Relaxed structures from a DFT study of these cases:
- HfCl4 adsorbed on a full inhibitor layer of (dimethylamino)trimethylsilane (bound by SiMe3(NMe2) → SiC5H14N* + ½ H2; 2.2 per nm²) on bare Ru(10-10)
- the reaction HfCl4 → HfCl3* + Cl* at a full inhibitor layer of (dimethylamino)trimethylsilane (bound by SiMe3(NMe2) → SiC5H14N* + ½ H2; 2.2 per nm²) on bare Ru(10-10)
- the reaction HfCl4 → HfCl4* (between the inhibitors) at a full inhibitor layer of (dimethylamino)trimethylsilane (bound by SiMe3(NMe2) → SiC5H14N* + ½ H2; 2.2 per nm²) on bare Ru(10-10)
- the reaction [C5H14NSi]* + HfCl4 → Cl* + [C5H14NSi]HfCl3* at a full inhibitor layer of (dimethylamino)trimethylsilane (bound by SiMe3(NMe2) → SiC5H14N* + ½ H2; 2.2 per nm²) on bare Ru(10-10)
- HfCl4 adsorbed on a full inhibitor layer of (dimethylamino)trimethylsilane (bound by SiMe3(NMe2) → SiC5H14N* + ½ H2; 2.2 per nm²), less one molecule per cell, on bare Ru(10-10)
- the reaction HfCl4 → HfCl3* + Cl* at a full inhibitor layer of (dimethylamino)trimethylsilane (bound by SiMe3(NMe2) → SiC5H14N* + ½ H2; 2.2 per nm²), less one molecule per cell, on bare Ru(10-10)

They can include metastable forms and reference structures, such as a clean host or a free molecule. Learned potentials proposed many of the starting structures, and made any amorphous part.

A slab (C10H28N2Ru64Si2, net moment 0.5 μB), relaxed in r2SCAN+rVV10 with the first 32 atoms held:
106
Lattice="10.788 0 0 -5.394 8.5036 0 0 0 27.5" pbc="T T F"
Ru 0 1.063 6
Ru 2.697 1.063 6
Ru 5.394 1.063 6
Ru 8.091 1.063 6
Ru -2.697 5.315 6
Ru 0 5.315 6
Ru 2.697 5.315 6
Ru 5.394 5.315 6
Ru -1.349 3.189 6.779
Ru 1.349 3.189 6.779
Ru 4.046 3.189 6.779
Ru 6.743 3.189 6.779
Ru -4.045 7.441 6.779
Ru -1.348 7.441 6.779
Ru 1.349 7.441 6.779
Ru 4.046 7.441 6.779
Ru 1.349 1.063 8.336
Ru 4.045 1.063 8.336
Ru 6.743 1.063 8.336
Ru 9.44 1.063 8.336
Ru -1.349 5.315 8.336
Ru 1.349 5.315 8.336
Ru 4.046 5.315 8.336
Ru 6.743 5.315 8.336
Ru 0 3.189 9.114
Ru 2.697 3.189 9.114
Ru 5.394 3.189 9.114
Ru 8.091 3.189 9.114
Ru -2.697 7.441 9.114
Ru 0 7.441 9.114
Ru 2.697 7.441 9.114
Ru 5.394 7.441 9.114
Ru 0.001 1.057 10.703
Ru 2.697 1.063 10.701
Ru 5.395 1.069 10.703
Ru 8.092 1.064 10.701
Ru -2.694 5.323 10.706
Ru 0.002 5.316 10.712
Ru 2.697 5.304 10.708
Ru 5.395 5.315 10.695
Ru 6.761 3.185 11.428
Ru 4.026 7.444 11.434
Ru -1.343 3.191 11.486
Ru 1.339 3.192 11.482
Ru 4.062 3.191 11.487
Ru -4.054 7.439 11.486
Ru -1.337 7.439 11.477
Ru 1.348 7.443 11.497
Ru 4.023 1.04 12.989
Ru 9.449 1.046 12.993
Ru 1.361 1.087 12.999
Ru 6.735 1.094 12.994
Ru -1.351 5.32 13.019
Ru 1.349 5.312 13.02
Ru 6.721 5.262 12.986
Ru 4.065 5.353 12.99
Ru -0.006 3.188 13.705
Ru 2.733 3.207 13.713
Ru 5.342 3.151 13.739
Ru 8.108 3.185 13.714
Ru -2.748 7.418 13.712
Ru 2.694 7.442 13.712
Ru 0.005 7.459 13.716
Ru 5.45 7.461 13.708
C -4.289 7.255 15.55
C 4.327 3.276 15.607
H 3.235 2.961 15.692
H 8.173 2.955 15.73
H 3.091 8.352 15.742
H 5.875 0.134 15.788
H 6.898 4.25 15.839
H -3.332 7.802 15.766
H 6.634 6.216 15.869
H 4.351 4.315 15.965
H 3.416 6.591 15.989
H -0.469 1.893 16.138
H 4.135 0.034 16.167
C 7.509 3.577 16.439
C 3.505 7.591 16.438
C 5.11 0.355 16.55
H 1.206 1.65 16.601
Si 5.302 8.042 16.789
C 0.178 1.389 16.866
Si 5.096 2.196 16.934
H -2.553 4.173 17.005
N 6.712 2.756 17.283
H 2.868 7.609 17.327
H -0.059 8.264 17.441
H 8.229 1.386 17.86
H -0.043 1.789 17.859
H 4.273 5.804 18.238
C 7.481 2.058 18.298
H 3.034 2.154 18.301
H 5.964 5.27 18.272
N 5.651 7.385 18.366
C 4.083 2.384 18.506
H -3.04 7.038 18.563
H 1.833 0.222 18.728
C 5.255 6.02 18.662
H 6.827 1.46 18.934
H 8.01 2.773 18.94
H 4.13 3.408 18.884
C -3.841 7.694 18.944
H 4.414 1.713 19.304
H 5.19 5.873 19.746
H -3.873 7.576 20.033

A slab (C5Cl4H14HfNRu64Si, net moment 0.2 μB), relaxed in r2SCAN+rVV10 with the first 32 atoms held:
90
Lattice="10.788 0 0 -5.394 8.5036 0 0 0 25" pbc="T T F"
Ru 0 1.063 6
Ru 2.697 1.063 6
Ru 5.394 1.063 6
Ru 8.091 1.063 6
Ru -2.697 5.315 6
Ru 0 5.315 6
Ru 2.697 5.315 6
Ru 5.394 5.315 6
Ru -1.349 3.189 6.779
Ru 1.349 3.189 6.779
Ru 4.046 3.189 6.779
Ru 6.743 3.189 6.779
Ru -4.045 7.441 6.779
Ru -1.348 7.441 6.779
Ru 1.349 7.441 6.779
Ru 4.046 7.441 6.779
Ru 1.349 1.063 8.336
Ru 4.045 1.063 8.336
Ru 6.743 1.063 8.336
Ru 9.44 1.063 8.336
Ru -1.349 5.315 8.336
Ru 1.349 5.315 8.336
Ru 4.046 5.315 8.336
Ru 6.743 5.315 8.336
Ru 0 3.189 9.114
Ru 2.697 3.189 9.114
Ru 5.394 3.189 9.114
Ru 8.091 3.189 9.114
Ru -2.697 7.441 9.114
Ru 0 7.441 9.114
Ru 2.697 7.441 9.114
Ru 5.394 7.441 9.114
Ru 0.002 1.059 10.694
Ru 2.704 1.066 10.692
Ru 5.398 1.071 10.718
Ru 8.082 1.06 10.681
Ru -2.699 5.315 10.704
Ru 0.007 5.313 10.714
Ru 2.697 5.308 10.708
Ru 5.394 5.298 10.712
Ru -1.352 3.194 11.483
Ru 1.354 3.189 11.485
Ru 4.045 3.191 11.47
Ru 6.736 3.187 11.484
Ru 1.351 7.446 11.479
Ru 4.043 7.44 11.475
Ru -4.043 7.453 11.475
Ru -1.342 7.458 11.482
Ru 9.407 1.058 12.949
Ru 1.357 1.1 13.002
Ru 4.042 1.099 13.01
Ru 6.734 1.074 12.999
Ru -1.349 5.349 12.984
Ru 1.357 5.337 13.007
Ru 4.046 5.303 13.008
Ru 6.752 5.281 12.989
Ru -0.02 3.166 13.706
Ru 8.124 3.194 13.706
Ru -2.709 7.447 13.695
Ru 0 7.432 13.696
Ru 5.424 7.429 13.67
Ru 2.671 3.145 13.787
Ru 5.386 3.18 13.809
Ru 2.708 7.438 13.759
Hf -0.408 0.941 15.545
Cl -1.279 3.381 15.787
C 2.581 3.837 15.754
H 2.878 4.892 15.819
Cl -4.155 7.497 15.806
H 3.783 0.487 16.015
N 5.433 3.151 16.044
H 6.879 4.698 15.979
H 6.056 1.131 16.142
Cl 3.032 8.009 16.142
H 7.359 2.309 16.226
H 1.576 3.772 16.185
H 5.22 5.243 16.247
C 6.345 2.097 16.545
C 5.944 4.467 16.491
Si 3.783 2.869 16.781
C 3.604 1.031 16.946
H 2.599 0.799 17.293
H 6.331 2.06 17.642
H 6.123 4.465 17.572
H 4.3 0.662 17.704
Cl 0.19 1.414 17.841
C 3.773 3.571 18.518
H 3.826 4.661 18.537
H 2.825 3.277 18.977
H 4.575 3.172 19.144

A slab (C5H14NRu64Si, net moment 0.1 μB), relaxed in r2SCAN+rVV10 with the first 32 atoms held:
85
Lattice="10.788 0 0 -5.394 8.5036 0 0 0 27.5" pbc="T T F"
Ru 0 1.063 6
Ru 2.697 1.063 6
Ru 5.394 1.063 6
Ru 8.091 1.063 6
Ru -2.697 5.315 6
Ru 0 5.315 6
Ru 2.697 5.315 6
Ru 5.394 5.315 6
Ru -1.349 3.189 6.779
Ru 1.349 3.189 6.779
Ru 4.046 3.189 6.779
Ru 6.743 3.189 6.779
Ru -4.045 7.441 6.779
Ru -1.348 7.441 6.779
Ru 1.349 7.441 6.779
Ru 4.046 7.441 6.779
Ru 1.349 1.063 8.336
Ru 4.045 1.063 8.336
Ru 6.743 1.063 8.336
Ru 9.44 1.063 8.336
Ru -1.349 5.315 8.336
Ru 1.349 5.315 8.336
Ru 4.046 5.315 8.336
Ru 6.743 5.315 8.336
Ru 0 3.189 9.114
Ru 2.697 3.189 9.114
Ru 5.394 3.189 9.114
Ru 8.091 3.189 9.114
Ru -2.697 7.441 9.114
Ru 0 7.441 9.114
Ru 2.697 7.441 9.114
Ru 5.394 7.441 9.114
Ru 0 1.065 10.701
Ru 2.701 1.073 10.7
Ru 5.396 1.067 10.702
Ru 8.09 1.063 10.702
Ru -2.698 5.312 10.703
Ru 0 5.312 10.704
Ru 2.699 5.303 10.699
Ru 5.396 5.311 10.702
Ru 4.06 3.19 11.448
Ru -1.35 3.189 11.494
Ru 1.35 3.189 11.467
Ru 6.737 3.188 11.477
Ru -4.042 7.444 11.462
Ru -1.349 7.445 11.461
Ru 1.348 7.438 11.464
Ru 4.043 7.437 11.46
Ru 1.346 1.07 13.005
Ru 4.039 1.095 12.999
Ru 6.737 1.065 13.006
Ru 9.438 1.053 13.012
Ru -1.351 5.324 13.013
Ru 1.352 5.308 13.007
Ru 4.035 5.29 13.005
Ru 6.74 5.312 13.005
Ru -0.012 3.19 13.697
Ru 8.104 3.182 13.697
Ru -2.705 7.445 13.678
Ru 0.008 7.44 13.684
Ru 2.699 7.435 13.682
Ru 5.393 7.44 13.682
Ru 2.681 3.182 13.772
Ru 5.401 3.191 13.776
H 4.796 0.372 15.79
C 2.463 3.174 15.865
H 6.325 5.275 15.93
H 7.58 3.24 16.042
N 5.464 3.343 16.003
H 4.569 5.263 16.113
H 6.754 1.665 16.181
H 1.618 2.538 16.168
H 2.237 4.2 16.177
C 5.491 4.767 16.421
C 6.712 2.711 16.478
H 3.248 0.195 16.61
C 4.221 0.694 16.666
Si 3.975 2.543 16.716
H 5.611 4.842 17.508
H 4.733 0.341 17.566
H 6.809 2.795 17.569
C 3.925 3.02 18.535
H 3.657 4.066 18.691
H 3.154 2.412 19.016
H 4.864 2.822 19.06

A slab (C5Cl4H14HfNRu64Si, net moment 0.4 μB), relaxed in r2SCAN+rVV10 with the first 32 atoms held:
90
Lattice="10.788 0 0 -5.394 8.5036 0 0 0 25" pbc="T T F"
Ru 0 1.063 6
Ru 2.697 1.063 6
Ru 5.394 1.063 6
Ru 8.091 1.063 6
Ru -2.697 5.315 6
Ru 0 5.315 6
Ru 2.697 5.315 6
Ru 5.394 5.315 6
Ru -1.349 3.189 6.779
Ru 1.349 3.189 6.779
Ru 4.046 3.189 6.779
Ru 6.743 3.189 6.779
Ru -4.045 7.441 6.779
Ru -1.348 7.441 6.779
Ru 1.349 7.441 6.779
Ru 4.046 7.441 6.779
Ru 1.349 1.063 8.336
Ru 4.045 1.063 8.336
Ru 6.743 1.063 8.336
Ru 9.44 1.063 8.336
Ru -1.349 5.315 8.336
Ru 1.349 5.315 8.336
Ru 4.046 5.315 8.336
Ru 6.743 5.315 8.336
Ru 0 3.189 9.114
Ru 2.697 3.189 9.114
Ru 5.394 3.189 9.114
Ru 8.091 3.189 9.114
Ru -2.697 7.441 9.114
Ru 0 7.441 9.114
Ru 2.697 7.441 9.114
Ru 5.394 7.441 9.114
Ru -0.003 1.057 10.695
Ru 2.706 1.065 10.689
Ru 5.394 1.066 10.712
Ru 8.078 1.053 10.673
Ru -2.694 5.318 10.704
Ru 0.009 5.319 10.713
Ru 2.695 5.32 10.709
Ru 5.387 5.301 10.721
Ru -1.351 3.182 11.489
Ru 1.35 3.181 11.483
Ru 4.039 3.19 11.487
Ru 6.749 3.189 11.481
Ru 1.346 7.448 11.481
Ru 4.048 7.449 11.487
Ru -4.039 7.457 11.468
Ru -1.358 7.452 11.468
Ru 1.355 1.096 12.989
Ru 4.053 1.068 12.999
Ru 6.737 1.08 12.995
Ru 9.396 1.052 13.002
Ru -1.356 5.342 12.99
Ru 1.348 5.305 12.978
Ru 4.049 5.32 13.009
Ru 6.75 5.303 12.986
Ru -0.012 3.185 13.724
Ru 8.105 3.209 13.686
Ru 0.013 7.429 13.723
Ru 5.424 7.431 13.705
Ru -2.727 7.458 13.703
Ru 2.711 3.137 13.75
Ru 5.421 3.172 13.765
Ru 2.663 7.439 13.761
Hf -0.412 0.96 15.46
C 2.909 4.18 15.549
H 3.436 5.149 15.482
Cl 1.23 7.196 15.737
H 7.167 4.73 15.848
Cl -4.057 7.667 15.852
N 5.62 3.288 15.999
H 1.923 4.419 15.954
H 3.683 0.782 16.109
H 7.517 2.373 16.099
Cl -0.382 3.338 16.15
H 5.552 5.395 16.12
H 6.162 1.24 16.181
C 6.222 4.582 16.383
C 6.507 2.219 16.498
Si 3.95 3.19 16.718
C 3.551 1.401 16.998
H 2.509 1.315 17.32
Cl 9.182 0.271 17.4
H 6.423 4.612 17.46
H 6.587 2.25 17.593
H 4.169 0.993 17.801
H 4.079 5.106 18.328
C 3.953 4.024 18.394
H 2.986 3.833 18.868
H 4.724 3.622 19.058
